First-principles data

B2 WMo, -1.5% axial strain in the [111] direction / r2SCAN meta-GGA / computed band gap 0.0 eV
alpha-PtO2 [P-3m1] / DFT-LDA / volume 11 Å³/atom